Calculated properties

hexagonal GaCa6N5 [P6_3/mcm], La_Ca center | HSE06 hybrid DFT | (+/0) level relative to the valence band maximum: 1.60 eV | (+/0) level's depth below the conduction band minimum: 0.03 eV
rhombohedral Sc2C3N6 [R-3c], Sc_i center | HSE06 hybrid DFT | (3+/2+) level relative to the valence band maximum: 2.85 eV | (3+/2+) level's depth below the conduction band minimum: 1.81 eV | (2+/+) level relative to the valence band maximum: 2.93 eV | (2+/+) level's depth below the conduction band minimum: 1.74 eV | (+/−) level relative to the valence band maximum: 3.91 eV | (+/−) level's depth below the conduction band minimum: 0.76 eV
α-quartz SiO2, Na_i-C_O | PBE0 | (0/−) level relative to the valence band maximum: 4.74 eV
monoclinic AsSF [P2_1/m], S_i center | HSE06 hybrid DFT | (0/2−) level relative to the valence band maximum: 2.73 eV | (0/2−) level's depth below the conduction band minimum: 0.71 eV